We ran r²SCAN on TlAg₂C₂O₆ (#2) and found that its electron effective mass is 3.20 mₑ.
We ran r²SCAN on Ca2HfPt4Si3 (P-4m2) and found that its imaginary part of the dielectric constant due to interband transitions at 3 eV is 12 and its imaginary part of the dielectric constant due to interband transitions at 5 eV is 8.2.